Compound & Case & Functional & Smallest bond length between C of the adsorbate and Rh of the surface [angstrom] & C-H bond length of the adsorbed species [angstrom] \\
\hline
CH3 adsorbed on Rh(111) precovered with hexafluoroacetylacetonate at 1.3 per nm² & 1.57 nm² cell, hfac: hexafluoroacetylacetonate & rev-vdW-DF2 & 2.25 & 1.12 \\